First-principles data

crystal; space group; method; result
ordered HgS0.5Te0.5; R3m; PBEsol; B_0 48 GPa
Na5Li3Te4; P-43m; LDA; "polycrystalline P-wave velocity 3.524 km s⁻¹; transverse sound velocity v_t of the polycrystalline aggregate 1.905 km s⁻¹; θ_D from elastic constants 210.7 K"